Calculated properties

Compound  Space group  System  Theory  Remark  Result
ScAlN2  R-3m  +3% uniaxial strain along [11-20], other dimensions held  optB88-vdW  -  directionally averaged hole effective mass (harmonic mean) 0.492 m_0; strain energy Es 11.95 meV/atom; stress along the uniaxial loading direction (positive for tension) 12.41 GPa
Br4SnSr  P4/nmm  -  r2SCAN+rVV10  -  directionally averaged hole effective mass (harmonic mean) 1.000 m_0
K3Nb2O9Ta  P4mm  [110]–[001] shear strain: +1.5%  PBEsol  doubtful: the cells may differ in a second way, such as a distortion that only some of them made, so their differences needn't come from the stated change  directionally averaged hole effective mass (harmonic mean) 1.642 m_0; strain energy Es -0.274 meV/atom
B7GaN8  Imm2  under 1.5 GPa pressure  LDA  -  directionally averaged hole effective mass (harmonic mean) 0.800 m_0
CSn  P6_3mc  -  PBEsol  -  directionally averaged hole effective mass (harmonic mean) 0.221 m_0
BGa7P8  Pm  -  PBEsol  -  directionally averaged hole effective mass (harmonic mean) 0.276 m_0; G_VRH 58.26 GPa; Young's modulus (Voigt–Reuss–Hill average) 144.2 GPa; isotropic Poisson ratio (VRH) 0.237; Vickers hardness predicted by an empirical model 8.797 GPa
Ge2Sc2Te5  P-3m1  -  LDA  -  directionally averaged hole effective mass (harmonic mean) 0.780 m_0
Hg3Mg3SSe5  Cm  ε_biax = +1.5% in the (001) plane  PBE  doubtful: the gap is so narrow that the bands may be inverted  directionally averaged hole effective mass (harmonic mean) 0.141 m_0